Relaxed structures from a DFT study of one NH3 molecule in amorphous SiOₓ with x = 1.5 (modelled as Si44O66)

They can include metastable forms, forms that only their symmetry keeps from distorting, and reference structures, such as a clean host or a free molecule. Many lattices were held, and may come from another functional. Learned potentials proposed many of the starting structures, and made any amorphous part.

A cell of the film with one added NH3 (3 H, 1 N, 66 O and 44 Si atoms), relaxed in r2SCAN+rVV10:
114
Lattice="11.9118 0.0779 0.0449 0.0777 11.8658 0.1888 0.0449 0.1892 12.0088" pbc="T T T"
O 3.496 1.678 0.131
O 10.411 9.31 0.207
O 1.759 11.529 0.21
Si 9.981 3.262 0.256
O 6.23 8.857 0.27
O 6.108 1.256 0.412
O 8.87 4.41 0.637
O 2.941 5.165 0.613
O 1.733 7.491 0.73
O 5.015 3.617 0.885
Si 7.296 9.904 1.012
Si 8.605 5.946 1.092
O 9.976 6.852 1.171
Si 6.393 0.072 1.504
Si 10.615 8.334 1.527
Si 1.948 10.649 1.58
Si 3.903 4.468 1.701
Si 1.043 8.476 1.827
O 3.575 10.448 1.758
O 0.677 2.754 1.948
Si 10.977 2.631 2.211
O 7.862 6.012 2.536
O 7.5 0.628 2.597
O 4.675 5.549 2.612
O 3.039 3.587 2.738
O 9.779 8.98 2.782
Si 4.577 11.234 2.797
O 1.444 11.534 2.858
O 10.755 1.195 2.956
Si 8.152 9.167 3.097
O 3.755 0.69 3.193
Si 1.687 2.864 3.235
O 10.496 3.834 3.222
O 1.602 8.129 3.331
Si 2.187 0.653 3.724
Si 7.559 7.035 3.78
O 4.845 10.215 4.052
Si 4.747 5.935 4.185
O 6.028 6.917 4.301
O 7.928 10.317 4.252
Si 8.079 11.949 4.258
Si 10.199 0.734 4.44
O 0.933 3.753 4.394
Si 11.26 4.204 4.628
O 3.362 6.63 4.636
Si 2.45 7.973 4.719
O 11.089 5.795 4.833
O 8.543 6.62 5.005
O 7.066 0.802 5.218
O 4.981 4.675 5.156
Si 3.925 9.71 5.319
O 11.209 11.437 5.301
O 8.449 3.038 5.735
Si 10.007 6.676 5.653
O 10.62 8.177 5.717
Si 10.055 2.639 5.828
O 3.843 2.45 5.931
O 1.374 7.861 5.942
Si 2.407 11.447 5.979
Si 7.074 2.218 6.064
Si 5.122 3.442 6.175
O 5.012 9.153 6.422
Si 0.215 10.833 6.536
Si 11.931 8.6 6.632
Si 3.095 1.408 6.94
O 9.909 6.079 7.164
O 10.448 2.249 7.364
O 7.03 1.896 7.658
O 1.877 2.239 7.65
O 5.115 3.914 7.749
O 11.552 11.676 7.921
Si 5.411 9.082 7.981
O 4.2 1.024 8.09
O 11.636 7.851 8.073
O 8.898 0.237 8.172
Si 10.402 0.89 8.248
O 7.004 9.273 8.279
Si 10.351 6.93 8.475
O 4.887 7.692 8.627
O 4.591 10.275 8.714
Si 7.577 0.955 8.826
N 1.622 9.7 8.833
O 9.11 7.843 8.911
H 2.612 9.8 9.049
Si 1.807 2.914 9.12
O 0.543 3.902 9.217
H 1.329 8.78 9.159
Si 4.7 3.977 9.309
Si 4.822 11.758 9.297
O 3.093 3.851 9.406
H 1.11 10.385 9.39
Si 8.013 8.853 9.518
O 6.418 11.907 9.531
O 10.732 5.935 9.672
O 10.696 1.35 9.776
O 5.165 5.401 9.889
O 8.115 1.783 10.111
Si 4.886 6.976 10.101
O 1.773 1.697 10.192
O 8.846 10.118 10.167
Si 11.897 5.049 10.342
O 5.299 2.861 10.357
O 3.921 11.836 10.63
O 1.137 5.953 10.843
O 3.424 7.207 10.768
Si 9.526 1.581 10.909
Si 2.697 0.844 11.202
Si 6.73 7.863 11.221
O 11.274 4.219 11.559
Si 9.214 10.451 11.731
Si 2.327 6.539 11.753
Si 5.032 2.505 11.934
O 9.595 12.03 11.925
O 7.654 6.763 11.991

A cell of the film with one added NH3 (3 H, 1 N, 66 O and 44 Si atoms), relaxed in r2SCAN+rVV10:
114
Lattice="11.9118 0.0779 0.0449 0.0777 11.8658 0.1888 0.0449 0.1892 12.0088" pbc="T T T"
O 3.505 1.663 0.165
Si 9.944 3.249 0.238
O 10.377 9.352 0.193
O 1.787 11.516 0.209
O 6.199 8.82 0.271
O 6.134 1.25 0.431
O 2.999 5.196 0.64
O 8.845 4.396 0.671
O 1.725 7.477 0.76
O 5.04 3.586 0.929
Si 7.267 9.862 1.005
Si 8.587 5.942 1.097
O 9.941 6.874 1.15
Si 10.595 8.357 1.495
Si 1.961 10.645 1.58
Si 3.926 4.461 1.721
Si 6.478 11.896 1.679
Si 1.02 8.492 1.814
O 3.586 10.442 1.784
O 0.669 2.745 1.928
Si 10.968 2.615 2.188
O 7.572 0.532 2.546
O 7.866 5.994 2.563
O 3.041 3.57 2.73
O 4.732 5.485 2.668
O 9.776 8.988 2.769
Si 4.587 11.241 2.813
O 10.748 1.18 2.935
O 1.454 11.533 2.858
H 7.507 2.592 3.046
Si 8.152 9.149 3.09
O 3.763 0.699 3.207
Si 1.679 2.861 3.215
O 10.482 3.808 3.214
H 5.963 2.994 3.331
O 1.54 8.171 3.338
H 7.164 4.069 3.645
Si 2.188 0.656 3.721
N 6.908 3.083 3.712
Si 7.564 7.037 3.8
O 4.86 10.229 4.071
Si 4.739 5.951 4.222
O 6.032 6.921 4.319
O 7.929 10.271 4.268
Si 8.095 11.898 4.252
Si 10.2 0.725 4.426
O 0.936 3.765 4.361
Si 11.259 4.182 4.619
O 3.343 6.673 4.569
Si 2.431 8.007 4.694
O 11.069 5.773 4.82
O 8.534 6.602 5.031
O 7.073 0.78 5.159
O 4.922 4.746 5.261
Si 3.92 9.724 5.322
O 11.221 11.422 5.273
Si 10.011 6.663 5.657
O 10.62 8.169 5.686
Si 10.102 2.612 5.849
O 8.529 3.058 5.81
Si 7.064 2.298 5.856
O 1.378 7.865 5.936
O 3.833 2.49 5.964
Si 2.42 11.47 5.99
Si 5.129 3.468 6.233
O 4.98 9.133 6.426
Si 0.213 10.842 6.507
Si 11.923 8.596 6.599
Si 3.088 1.437 6.958
O 9.957 6.102 7.18
O 10.577 2.192 7.352
O 7.006 1.857 7.483
O 1.857 2.246 7.666
O 5.13 3.913 7.808
O 11.577 11.602 7.94
Si 5.374 9.075 7.991
O 8.917 0.241 8.107
O 4.17 1.034 8.112
O 11.654 7.923 8.072
Si 10.433 0.847 8.247
O 6.973 9.242 8.279
Si 10.387 6.976 8.484
O 4.857 7.676 8.625
Si 7.568 0.989 8.684
O 4.566 10.28 8.708
O 9.121 7.861 8.906
Si 1.8 2.909 9.142
O 0.53 3.89 9.247
Si 4.831 11.759 9.286
O 3.083 3.849 9.43
Si 4.689 3.976 9.352
Si 7.996 8.844 9.509
O 6.434 11.929 9.457
O 10.781 5.989 9.682
O 10.684 1.306 9.782
O 5.138 5.401 9.941
O 8.108 1.843 9.97
Si 4.862 6.981 10.105
O 8.802 10.128 10.148
O 1.793 1.689 10.209
O 5.294 2.862 10.392
Si 11.9 5.054 10.36
O 3.981 11.855 10.655
Si 9.461 1.593 10.847
O 3.412 7.231 10.786
O 1.16 5.904 10.897
Si 2.725 0.833 11.206
Si 6.715 7.84 11.212
O 11.221 4.239 11.558
Si 9.161 10.466 11.709
Si 2.339 6.543 11.776
O 9.464 12.062 11.895
Si 5.04 2.485 11.958
O 7.613 6.733 12.007

A cell of the film with one added NH3 (3 H, 1 N, 66 O and 44 Si atoms), relaxed in r2SCAN+rVV10:
114
Lattice="11.9118 0.0779 0.0449 0.0777 11.8658 0.1888 0.0449 0.1892 12.0088" pbc="T T T"
O 3.475 1.674 0.116
Si 9.903 3.291 0.137
O 10.391 9.213 0.192
O 1.754 11.517 0.202
O 6.263 8.837 0.299
O 6.088 1.227 0.405
O 8.815 4.378 0.738
O 3.004 5.199 0.65
O 1.713 7.479 0.722
O 5.022 3.585 0.911
Si 7.321 9.901 1.034
Si 8.586 5.923 1.143
O 9.97 6.803 1.242
Si 10.608 8.292 1.547
Si 1.922 10.63 1.567
Si 3.93 4.457 1.732
Si 6.451 11.919 1.693
Si 1.028 8.46 1.819
O 3.545 10.404 1.766
O 0.661 2.787 1.902
Si 10.941 2.692 2.111
O 7.426 0.639 2.632
O 7.805 6.043 2.561
O 3.031 3.583 2.744
O 4.723 5.51 2.659
O 9.787 8.978 2.793
Si 4.557 11.211 2.774
O 1.417 11.522 2.842
O 10.713 1.252 2.877
Si 8.166 9.177 3.126
O 3.734 0.678 3.151
Si 1.657 2.869 3.195
O 10.487 3.873 3.175
O 1.614 8.12 3.315
Si 2.168 0.657 3.68
Si 7.549 7.055 3.82
O 4.858 10.221 4.047
Si 4.763 5.933 4.221
O 6.018 6.948 4.346
O 7.951 10.332 4.277
Si 8.061 11.967 4.271
Si 10.178 0.791 4.359
O 0.912 3.742 4.371
Si 11.243 4.214 4.585
O 3.36 6.616 4.64
Si 2.465 7.97 4.697
O 11.094 5.805 4.821
O 8.541 6.608 5.034
O 5.014 4.692 5.209
O 11.211 11.492 5.2
O 7.082 0.797 5.274
Si 3.938 9.703 5.306
Si 10.022 6.692 5.642
O 10.617 8.204 5.647
O 8.436 3.059 5.749
Si 10.043 2.654 5.795
O 3.837 2.477 5.942
O 1.375 7.892 5.914
Si 2.425 11.465 5.945
Si 7.082 2.216 6.115
Si 5.13 3.442 6.209
O 5.011 9.137 6.416
Si 0.203 10.896 6.425
Si 11.922 8.657 6.54
Si 3.078 1.423 6.929
O 9.99 6.158 7.179
O 10.435 2.225 7.326
O 1.856 2.241 7.644
O 7.084 1.916 7.719
O 5.123 3.91 7.783
O 11.568 11.667 7.854
O 11.653 8.038 8.037
Si 5.38 9.065 7.987
O 4.175 1.006 8.071
Si 10.395 0.856 8.203
O 6.973 9.274 8.302
O 8.978 12.046 8.29
Si 10.426 7.058 8.466
O 4.906 7.653 8.624
O 4.502 10.232 8.689
Si 7.578 0.849 8.813
O 9.128 7.888 8.911
Si 1.783 2.907 9.12
H 8.971 4.098 9.053
O 0.522 3.901 9.216
Si 4.684 3.97 9.334
Si 4.771 11.711 9.262
O 3.082 3.826 9.415
O 6.378 11.823 9.439
Si 8.007 8.872 9.527
O 10.674 1.309 9.73
O 10.867 6.085 9.652
O 5.153 5.389 9.927
N 8.661 4.264 10.012
H 7.731 3.858 10.105
H 8.577 5.271 10.138
Si 4.902 6.975 10.114
O 8.094 1.542 10.175
O 1.748 1.687 10.186
O 8.82 10.148 10.184
Si 11.924 5.082 10.336
O 5.313 2.864 10.374
O 3.917 11.839 10.62
O 3.461 7.237 10.804
Si 9.552 1.505 10.92
O 1.227 5.886 10.854
Si 2.681 0.832 11.187
Si 6.755 7.855 11.234
O 11.212 4.306 11.535
Si 2.367 6.541 11.768
Si 9.241 10.425 11.751
Si 5.018 2.486 11.945
O 7.692 6.744 11.982
O 9.718 11.972 11.967

A cell of the film with one added NH3 (3 H, 1 N, 66 O and 44 Si atoms), relaxed in r2SCAN+rVV10:
114
Lattice="11.9118 0.0779 0.0449 0.0777 11.8658 0.1888 0.0449 0.1892 12.0088" pbc="T T T"
O 3.497 1.685 0.209
Si 9.973 3.317 0.294
O 10.434 9.425 0.279
O 1.725 11.581 0.288
O 6.308 8.745 0.361
O 6.123 1.23 0.458
O 3.021 5.195 0.65
O 8.877 4.475 0.692
O 1.798 7.509 0.793
Si 8.691 6.088 0.873
O 5.041 3.578 1.008
O 10.118 6.885 1
Si 7.311 9.823 1.151
Si 10.643 8.365 1.531
Si 1.933 10.667 1.629
Si 6.474 11.892 1.732
Si 3.91 4.464 1.769
O 3.561 10.472 1.803
Si 1.057 8.495 1.857
O 0.636 2.817 2.014
O 7.825 6.473 2.165
Si 10.939 2.702 2.279
O 7.487 0.587 2.658
O 4.702 5.5 2.717
O 2.999 3.61 2.788
O 9.773 8.859 2.822
Si 4.57 11.263 2.829
O 1.427 11.529 2.929
O 10.717 1.263 3.015
H 6.759 4.381 3.142
O 3.739 0.713 3.236
Si 8.143 9.028 3.241
Si 1.664 2.865 3.288
O 10.464 3.89 3.335
O 1.592 8.159 3.377
H 8.37 4.429 3.473
Si 2.176 0.662 3.768
N 7.452 4.754 3.794
Si 7.548 6.81 3.776
O 4.853 10.26 4.093
Si 4.731 5.956 4.278
O 7.994 10.274 4.334
Si 8.077 11.898 4.31
O 6.007 6.938 4.364
Si 10.17 0.755 4.486
O 0.919 3.698 4.49
H 7.32 4.345 4.715
O 3.331 6.639 4.682
Si 2.461 8.009 4.747
Si 11.268 4.199 4.752
O 11.194 5.785 5.01
O 8.667 6.574 4.973
O 7.059 0.764 5.271
O 4.958 4.699 5.27
Si 3.938 9.738 5.349
O 11.215 11.468 5.322
Si 10.062 6.711 5.716
O 10.667 8.217 5.729
Si 10.052 2.616 5.931
O 8.432 2.99 5.876
O 3.821 2.468 6.013
O 1.414 7.929 5.996
Si 2.415 11.475 6.036
Si 7.044 2.151 6.149
Si 5.107 3.441 6.263
O 5.015 9.198 6.456
Si 0.203 10.885 6.559
Si 11.954 8.643 6.656
Si 3.076 1.424 7.025
O 9.907 6.212 7.258
O 10.473 2.221 7.454
O 6.958 1.826 7.729
O 1.856 2.251 7.733
O 5.139 3.898 7.833
Si 5.416 9.127 8.015
O 11.548 11.65 7.985
O 11.697 7.958 8.123
O 8.879 0.239 8.221
O 4.181 1.029 8.165
Si 10.395 0.859 8.338
O 7.012 9.388 8.275
Si 10.39 7.073 8.552
O 4.945 7.701 8.627
O 4.552 10.275 8.768
Si 7.549 0.922 8.907
O 9.185 8.044 8.962
Si 1.794 2.959 9.19
O 0.539 3.965 9.261
Si 4.704 3.99 9.388
Si 4.783 11.747 9.371
O 3.096 3.879 9.456
Si 8.014 8.999 9.533
O 6.381 11.895 9.635
O 10.773 6.062 9.739
O 10.67 1.306 9.87
O 5.178 5.42 9.936
Si 4.915 7.004 10.111
O 8.1 1.792 10.158
O 1.754 1.766 10.287
O 8.796 10.251 10.273
O 5.292 2.885 10.447
Si 11.908 5.121 10.391
O 3.877 11.852 10.697
O 3.461 7.237 10.795
O 1.18 5.959 10.923
Si 9.496 1.605 10.986
Si 6.777 7.904 11.159
Si 2.671 0.876 11.271
O 11.254 4.27 11.582
O 7.861 6.763 11.618
Si 2.382 6.569 11.797
Si 9.183 10.515 11.852
Si 5.042 2.489 12.016
O 9.52 12.106 12.074

A cell of the film with one added NH3 (3 H, 1 N, 66 O and 44 Si atoms), relaxed in r2SCAN+rVV10:
114
Lattice="11.9118 0.0779 0.0449 0.0777 11.8658 0.1888 0.0449 0.1892 12.0088" pbc="T T T"
O 3.455 1.639 0.132
O 1.758 11.452 0.229
Si 9.94 3.186 0.258
O 6.243 8.707 0.255
O 6.054 1.106 0.35
O 2.918 4.978 0.58
O 8.835 4.306 0.716
O 1.754 7.318 0.743
O 5.062 3.518 0.838
Si 7.309 9.768 0.976
Si 8.556 5.87 1.104
O 9.954 6.753 1.176
Si 10.623 8.227 1.479
Si 1.96 10.498 1.546
Si 6.462 11.802 1.631
Si 3.927 4.336 1.661
O 3.587 10.282 1.734
Si 1.046 8.334 1.792
O 0.737 2.677 1.887
Si 11.036 2.6 2.18
O 7.472 0.557 2.52
O 7.722 6.066 2.459
O 4.657 5.453 2.561
O 3.117 3.416 2.71
O 9.83 8.954 2.718
Si 4.598 11.063 2.766
O 10.809 1.153 2.913
O 1.454 11.335 2.859
Si 8.199 9.059 3.048
O 3.773 0.512 3.171
Si 1.759 2.688 3.171
O 10.63 3.794 3.236
O 1.589 8.015 3.312
Si 2.2 0.491 3.675
Si 7.651 6.975 3.895
Si 4.774 5.803 4.138
O 4.86 10.069 4.051
O 7.959 10.257 4.171
Si 8.084 11.889 4.167
O 6.086 6.705 4.33
Si 10.194 0.669 4.36
O 1.045 3.479 4.416
O 8.889 6.158 4.638
O 3.405 6.542 4.599
Si 11.407 4.027 4.666
Si 2.466 7.859 4.679
O 11.436 5.602 5.009
O 4.929 4.516 5.093
O 7.094 0.715 5.162
O 11.161 11.33 5.224
Si 3.891 9.614 5.304
Si 10.166 6.451 5.543
O 10.661 8.01 5.558
O 8.473 2.939 5.739
Si 10.073 2.518 5.809
N 7.605 8.053 5.774
H 6.8 8.678 5.763
O 3.839 2.301 5.901
O 1.404 7.774 5.922
Si 7.088 2.116 6.035
H 8.415 8.622 6.021
Si 2.38 11.35 5.966
Si 5.109 3.309 6.13
H 7.458 7.382 6.529
Si 11.917 8.489 6.518
O 4.958 9.098 6.457
Si 0.16 10.744 6.45
Si 3.064 1.308 6.933
O 9.876 6.027 7.091
O 10.466 2.082 7.333
O 7.021 1.773 7.625
O 1.848 2.146 7.634
O 5.091 3.789 7.703
O 11.521 11.504 7.887
O 11.594 7.835 7.988
Si 5.306 9.02 8.04
O 4.156 0.927 8.091
Si 10.387 0.738 8.237
O 6.903 9.235 8.325
O 8.95 11.973 8.339
Si 10.324 6.893 8.396
O 4.843 7.588 8.623
Si 7.551 0.833 8.805
O 9.045 7.792 8.775
O 4.464 10.189 8.758
Si 1.775 2.833 9.102
O 0.507 3.822 9.178
Si 4.678 3.862 9.264
Si 4.768 11.671 9.312
O 3.069 3.767 9.367
Si 7.974 8.769 9.499
O 6.376 11.798 9.499
O 10.73 5.913 9.594
O 10.67 1.22 9.759
O 5.178 5.281 9.828
O 8.096 1.653 10.095
Si 4.878 6.845 10.088
O 8.835 10.017 10.135
O 1.74 1.629 10.192
O 5.265 2.743 10.312
Si 11.85 4.982 10.288
O 3.916 11.799 10.666
O 1.108 5.831 10.835
O 3.426 7.043 10.773
Si 9.506 1.466 10.903
Si 2.665 0.787 11.211
Si 6.737 7.726 11.189
O 11.161 4.163 11.473
Si 2.318 6.377 11.741
Si 9.222 10.33 11.701
Si 5.014 2.401 11.896
O 7.707 6.621 11.876
O 9.585 11.913 11.918
O 10.47 9.371 12.149

A cell of the film with one added NH3 (3 H, 1 N, 66 O and 44 Si atoms), relaxed in r2SCAN+rVV10:
114
Lattice="12.0841 -0.2065 0.1246 -0.2069 12.0452 -0.0414 0.1246 -0.0413 11.9298" pbc="T T T"
Si 6.681 8.3 0.14
O 4.587 4.865 0.248
Si 9.558 11.217 0.489
Si 4.138 3.361 0.615
N 1.559 0.486 0.728
Si 3.236 8.516 0.709
O 10.573 3.922 0.896
H 2.477 0.303 1.138
H 1.264 1.392 1.091
Si 8.792 8.29 1.072
H 0.728 11.833 1.09
O 2.612 3.406 1.158
Si 0.736 7.162 1.198
O 1.167 5.61 1.288
O 9.323 9.819 1.266
O 9.809 0.382 1.568
O 1.963 8.119 1.647
O 5.128 2.905 1.821
Si 5.228 8.767 1.806
Si 1.69 4.328 2.123
O 11.546 7.223 2.259
Si 10.861 3.343 2.42
O 5.621 10.228 2.42
O 0.408 3.389 2.492
O 8.94 7.597 2.533
O 5.54 7.526 2.82
Si 10.02 1.222 2.929
Si 5.614 3.322 3.343
Si 10.293 7.111 3.298
O 3.591 11.7 3.308
O 5.879 4.958 3.473
Si 5.101 11.157 3.615
O 8.609 1.503 3.666
O 10.93 0.318 3.925
O 6.284 0.361 3.887
Si 5.253 6.401 3.928
Si 10.236 4.948 4.091
Si 2.633 4.955 4.135
O 3.643 6.266 4.108
O 1.096 11.723 4.15
Si 7.099 1.749 4.21
Si 2.782 0.229 4.487
O 2.776 1.839 4.458
O 10.658 8.085 4.535
Si 3.776 3.087 4.81
O 11.569 5.087 5.029
O 5.009 10.236 4.957
Si 11.743 11.779 4.981
O 9.025 4.556 5.145
O 5.907 6.926 5.297
Si 0.893 4.984 5.619
O 11.238 10.393 5.61
Si 10.746 8.886 5.932
O 3.128 11.8 5.909
O 0.081 0.997 6.094
O 0.806 3.523 6.324
Si 4.347 10.801 6.348
O 10.338 2.661 6.433
O 4.088 3.155 6.419
Si 7.194 2.235 6.543
Si 9.04 3.656 6.521
O 1.141 6.103 6.739
O 7.902 10.492 6.79
Si 11.814 2.2 6.911
Si 6.209 7.195 6.851
O 11.818 8.151 6.942
O 7.651 7.903 6.99
O 2.379 8.364 7.137
Si 8.737 9.109 7.119
O 5.513 11.674 7.071
O 7.914 0.993 7.385
Si 1.014 7.549 7.415
Si 5.137 2.868 7.645
O 6.32 5.756 7.558
O 5.027 8.043 7.576
Si 7.039 11.601 7.602
Si 3.742 9.047 7.69
O 9.239 4.558 7.866
O 11.915 2.011 8.502
O 4.481 1.812 8.704
Si 5.817 4.782 8.753
O 0.914 7.231 8.998
O 10.912 10.472 9.106
O 3.508 9.517 9.223
O 6.996 11.33 9.19
Si 9.62 9.421 9.253
Si 8.733 4.76 9.398
O 7.175 4.332 9.57
O 4.795 5.62 9.712
O 8.856 6.345 9.713
Si 0.466 1.657 9.769
O 2.074 1.945 9.787
Si 3.613 1.49 10.04
O 1.206 10.58 10.031
Si 0.018 6.741 10.25
Si 11.893 11.21 10.201
Si 9.989 7.37 10.305
Si 2.799 10.482 10.321
Si 7.836 10.47 10.272
O 3.495 11.941 10.255
O 9.649 3.881 10.41
O 12.047 4.92 10.665
O 6.789 9.367 10.855
O 11.788 2.33 11.043
Si 11.045 3.758 11.235
Si 4.873 6.13 11.249
O 4.284 2.306 11.285
O 8.418 11.463 11.43
O 6.339 6.795 11.486
O 3.721 7.215 11.621
O 0.634 7.463 11.568
O 11.087 11.045 11.622
O 3.037 9.805 11.768
O 9.836 7.425 11.945

A cell of the film with one added NH3 (3 H, 1 N, 66 O and 44 Si atoms), relaxed in r2SCAN+rVV10:
114
Lattice="12.0841 -0.2065 0.1246 -0.2069 12.0452 -0.0414 0.1246 -0.0413 11.9298" pbc="T T T"
Si 6.672 8.349 0.129
O 4.687 4.898 0.262
Si 9.619 11.207 0.51
Si 4.067 3.42 0.56
Si 3.227 8.531 0.713
O 2.508 3.57 0.944
O 10.501 3.82 0.946
H 6.81 4.644 1.036
H 7.656 3.236 1.139
Si 8.789 8.267 1.056
Si 0.675 7.224 1.209
O 9.413 9.763 1.21
O 0.979 5.656 1.394
O 9.838 0.328 1.637
O 1.946 8.132 1.629
N 7.264 4 1.694
O 4.927 2.887 1.818
Si 5.222 8.791 1.805
Si 1.65 4.352 2.083
H 8.043 4.512 2.109
O 11.493 7.399 2.244
O 5.642 10.251 2.4
O 0.428 3.345 2.486
Si 10.883 3.276 2.473
O 8.89 7.572 2.527
O 5.548 7.575 2.839
Si 10.035 1.156 3.009
Si 5.84 3.418 3.118
Si 10.269 7.137 3.29
O 3.576 11.639 3.3
O 5.878 5.042 3.528
Si 5.101 11.161 3.603
O 8.609 1.439 3.703
O 6.249 0.386 3.866
Si 5.212 6.46 3.949
O 10.909 0.239 4.018
O 3.598 6.304 4.035
Si 2.702 4.903 4.061
Si 10.298 4.959 4.097
Si 7.077 1.769 4.173
O 1.119 11.784 4.186
O 2.897 1.857 4.404
Si 2.824 0.257 4.476
O 10.567 8.076 4.569
Si 3.971 3.083 4.694
O 11.64 5.134 5.007
O 5.049 10.242 4.952
Si 11.773 11.739 5.045
O 9.074 4.611 5.157
O 5.807 6.993 5.34
Si 0.972 4.946 5.562
O 11.35 10.318 5.662
O 3.174 11.824 5.902
Si 10.767 8.842 5.974
O 0.054 0.95 6.175
O 4.123 3.224 6.348
O 0.81 3.484 6.252
Si 4.369 10.799 6.337
O 10.334 2.659 6.376
Si 7.165 2.253 6.498
Si 9.035 3.652 6.496
O 1.265 6.051 6.696
O 7.95 10.496 6.822
Si 11.802 2.204 6.884
Si 6.189 7.218 6.88
O 11.824 8.033 6.942
O 7.646 7.908 6.979
Si 8.749 9.093 7.148
O 5.533 11.629 7.112
O 2.375 8.348 7.213
O 7.913 1.008 7.317
Si 1.041 7.463 7.419
Si 5.109 2.885 7.599
O 6.316 5.77 7.572
Si 7.073 11.616 7.602
O 5.04 8.07 7.654
Si 3.743 9.065 7.701
O 9.235 4.482 7.889
O 11.884 2.103 8.489
O 4.394 1.822 8.629
Si 5.789 4.779 8.745
O 0.892 7.098 8.99
O 10.92 10.405 9.123
O 3.529 9.604 9.215
O 7.081 11.41 9.205
Si 9.603 9.384 9.293
Si 8.7 4.727 9.401
O 7.138 4.318 9.581
Si 0.405 1.68 9.73
O 4.771 5.622 9.711
O 8.832 6.319 9.673
O 2.016 1.94 9.827
Si 3.583 1.54 10.004
O 1.227 10.657 10.06
Si 11.879 11.219 10.171
Si 9.96 7.318 10.312
Si 2.82 10.53 10.334
Si 7.862 10.51 10.296
O 3.685 -0.035 10.371
Si 12.073 6.486 10.39
O 9.58 3.875 10.472
O 11.995 4.884 10.745
O 6.772 9.442 10.869
O 11.71 2.29 11.037
O 4.272 2.417 11.192
Si 4.878 6.161 11.234
Si 10.986 3.717 11.282
O 6.344 6.842 11.448
O 8.472 11.477 11.462
O 3.715 7.221 11.627
O 0.606 7.462 11.558
O 11.146 11.116 11.63
O 3.048 9.816 11.761
O 9.77 7.304 11.952

A cell of the film with one added NH3 (3 H, 1 N, 66 O and 44 Si atoms), relaxed in r2SCAN+rVV10:
114
Lattice="12.0841 -0.2065 0.1246 -0.2069 12.0452 -0.0414 0.1246 -0.0413 11.9298" pbc="T T T"
Si 6.672 8.284 0.138
H 8.481 2.259 0.152
O 4.583 4.863 0.302
Si 9.567 11.208 0.492
Si 4.108 3.356 0.642
H 7.64 3.574 0.607
Si 3.228 8.496 0.716
O 10.619 3.992 0.842
N 7.944 2.652 0.925
H 7.1 2.083 0.987
Si 8.794 8.246 1.036
O 2.571 3.374 1.139
Si 0.72 7.145 1.178
O 9.389 9.753 1.163
O 1.173 5.6 1.256
O 9.705 0.3 1.639
O 1.94 8.109 1.631
Si 5.223 8.75 1.811
O 5.082 2.89 1.859
Si 1.646 4.301 2.103
O 11.529 7.196 2.241
Si 10.8 3.351 2.359
O 5.617 10.221 2.4
O 0.346 3.409 2.488
O 8.928 7.6 2.517
O 5.557 7.531 2.844
Si 9.981 1.243 2.917
Si 10.276 7.102 3.284
O 3.597 11.696 3.305
Si 5.61 3.318 3.37
O 5.881 4.955 3.473
Si 5.109 11.162 3.592
O 6.298 0.366 3.821
O 8.649 1.472 3.809
O 11.001 0.41 3.874
Si 5.239 6.391 3.928
Si 2.611 4.947 4.105
Si 10.191 4.934 4.05
O 3.625 6.255 4.053
Si 7.105 1.74 4.219
O 1.109 11.702 4.161
Si 2.789 0.224 4.481
O 2.776 1.834 4.46
O 10.649 8.078 4.518
Si 3.76 3.091 4.82
O 5.043 10.253 4.945
Si 11.743 11.806 4.945
O 11.535 5.07 4.977
O 8.993 4.537 5.118
O 5.85 6.894 5.325
O 11.168 10.428 5.541
Si 0.86 5.002 5.575
Si 10.732 8.913 5.895
O 3.145 11.802 5.903
O 0.085 0.993 6.089
O 0.795 3.537 6.275
Si 4.362 10.802 6.332
O 10.327 2.653 6.419
O 4.064 3.163 6.433
Si 7.17 2.218 6.546
Si 9.02 3.635 6.49
O 1.07 6.127 6.702
O 7.901 10.491 6.805
Si 11.815 2.21 6.872
Si 6.194 7.189 6.865
O 11.832 8.222 6.908
O 7.64 7.899 6.962
O 2.393 8.35 7.106
Si 8.731 9.1 7.107
O 5.512 11.671 7.083
O 7.904 0.996 7.409
Si 1 7.576 7.377
Si 5.12 2.859 7.646
O 6.312 5.763 7.598
O 5.029 8.052 7.603
Si 7.038 11.599 7.615
Si 3.74 9.054 7.67
O 9.214 4.546 7.829
O 11.95 2.05 8.467
O 4.452 1.802 8.706
Si 5.807 4.762 8.769
O 0.9 7.28 8.966
O 10.904 10.443 9.135
O 3.476 9.562 9.188
O 6.99 11.325 9.204
Si 9.604 9.394 9.256
Si 8.722 4.756 9.36
O 7.174 4.307 9.574
Si 0.451 1.675 9.735
O 4.775 5.566 9.745
O 8.834 6.345 9.652
O 2.062 1.929 9.863
Si 3.618 1.5 10.064
O 1.205 10.638 10.098
Si 0.017 6.748 10.211
Si 11.871 11.231 10.194
Si 9.971 7.337 10.287
Si 2.803 10.488 10.334
Si 7.83 10.456 10.277
O 3.69 -0.086 10.374
O 9.661 3.905 10.376
O 12.082 4.918 10.582
O 6.773 9.367 10.867
O 11.758 2.333 11.008
Si 11.069 3.788 11.189
O 4.307 2.331 11.288
Si 4.861 6.107 11.27
O 8.432 11.457 11.42
O 6.329 6.778 11.479
O 0.613 7.454 11.547
O 3.711 7.197 11.623
O 11.115 11.168 11.643
O 3.056 9.778 11.757
O 9.797 7.316 11.925
